Calculated properties

Calculations on an O atom (bonded to 2 In and 1 Ga; 2.71 Å from the defect) at interstitial H (charge +1; as a hydroxyl; nearest metals Zn at 2.3 Å, Ga at 2.6 Å, In at 2.6 Å, In at 2.7 Å and Ga at 2.9 Å) in amorphous In-Ga-Zn oxide (In:Ga:Zn = 2:3:1) with LAK on r2SCAN geometries (remark: such values missed their lab check; a learned potential made the glass) yield a NQCC C_Q for ¹⁷O of 4.53 MHz. Calculations on an O atom (bonded to 1 In and 2 Ga; 2.73 Å from the defect) at an O vacancy holding one H (charge -1; as H on metal; the missing O was bonded to 1 In and 2 Ga; nearest metals In at 1.7 Å, Ga at 1.9 Å, Ga at 2.4 Å, In at 3.2 Å and Ga at 3.4 Å) in amorphous InGaO_x (In/Ga = 2/1) with r2SCAN (remark: such values missed their lab check; a learned potential made the glass; it may ionize in a larger cell; metals trap two of the electrons, and in HSE06 such forms are almost never as stable as charge +1; the sign means little, as η is near 1) yield a NQCC C_Q for ¹⁷O of 4.42 MHz and an electric field gradient asymmetry parameter of 0.96. Calculations on an O atom (bonded to 3 In and 1 Zn; 3.75 Å from the defect) at two interstitial H from a split H2 (charge 0; as one H on metal and a hydroxyl; the metals nearest to either H are In at 1.8 Å, In at 2.6 Å, In at 2.6 Å, In at 2.6 Å and In at 2.7 Å) in amorphous In-Ga-Zn oxide (In:Ga:Zn = 4:1:1) with LAK on r2SCAN geometries (remark: such values missed their lab check; a learned potential made the glass) yield a NQCC C_Q for ¹⁷O of 1.56 MHz. With r2SCAN, we obtain for an O atom (bonded to 1 In and 2 Ga; 3.86 Å from the defect) at interstitial H (charge -1; as H on metal; nearest metals Ga at 1.8 Å, In at 1.9 Å, Ga at 3.1 Å, Ga at 3.3 Å and Ga at 3.3 Å) in amorphous In-Ga-Zn oxide (In:Ga:Zn = 1:3:2) (remark: such values missed their lab check; a learned potential made the glass; usually not the lowest form at this charge; includes a lasting rearrangement of the glass) a NQCC C_Q for ¹⁷O of 5.11 MHz and an electric field gradient asymmetry parameter of 0.30.